{"formula": "a-InGaZnO₄ at a low density of 5.24 g/cm³", "case": "Ga atom (neighbours O at 1.83, 1.89 and 1.90 Å; H at 1.61 Å; nearest metal Zn at 3.01 Å; 1.61 Å from the defect) at an O vacancy holding two H (charge 0; as two H on metals; the missing O was bonded to 1 In, 1 Ga and 1 Zn; nearest metals Ga at 1.7 Å, Zn at 1.8 Å, In at 2.7 Å, Zn at 2.8 Å and In at 3.5 Å)", "xc": "HSE06 on r2SCAN geometries", "remark": "such values missed their lab check; a learned potential made the glass", "quadrupole coupling C_Q of ⁷¹Ga [MHz]": 15.4, "field-gradient asymmetry η": 0.18}